Calculated properties

At the r²SCAN with HSE06's shift level, amorphous Ge43As9Te25Se23 (remark: a learned potential made the glass; this method failed a lab check: Tauc gap, between like materials) shows a calculated Tauc bandgap Eg of 0.613 eV.

At the r²SCAN+U with HSE06's shift level, amorphous Si68Zn15Al12La5 oxide (remark: a learned potential made the glass) shows a calculated Tauc bandgap Eg of 5.863 eV and a refractive index at 633 nm of 1.561.